Simulation summary

## (-111)-oriented hydroxylated monoclinic ZrO2 with 4.5 bridging OH per nm², recoil ejection of Zr from the surface, 1.33 nm² slab at 0 K, Zr launched at 23.0 eV along the outward normal from 2.05 Å below the top atom, 6 bonds to substrate O, single run
r2SCAN molecular dynamics results
remark: may be off, as the trajectory didn't conserve energy well
θ of ejected ZrO2 (from the normal, on clearing the surface): 50 °
E∥ of ZrO2 as it clears the surface: 1.30 eV
kinetic energy of ZrO2 in its center-of-mass frame as it clears the surface: 1.90 eV
kinetic energy Ek of the slab as the ZrO2 comes free of the surface: 4.56 eV
Δr_max of the slab atoms as the ejected ZrO2 comes clear: 3.04 angstrom

## initially bare Al(111), then modified (added H: 1.2 per nm²), recoil ejection of AlH from the surface, kick along the outward normal to the group AlH as a whole, which has 9 Al-Al and 2 H-Al bonds to the surface and whose Al lies 0.86 Å below the highest atom, 0.83 nm² cell at 0 K, one trajectory after a recoil of 4.734 eV
r2SCAN molecular dynamics results
angle between the flight direction and the surface normal as the Al comes clear: 3 °
E_kin,∥(Al) on clearing the surface: 0.00 eV
Ek(slab) when the Al gets clear of the surface: 0.42 eV
maximum slab-atom displacement d_max as the Al clears the surface: 0.44 angstrom